Computed values

At the rev-vdW-DF2 level, In(NMe2)3 adsorbed on bare Cu(111) (coverage 0.67 per nm², intact) shows a shortest bond from adsorbate In to surface Cu of 2.47 Å.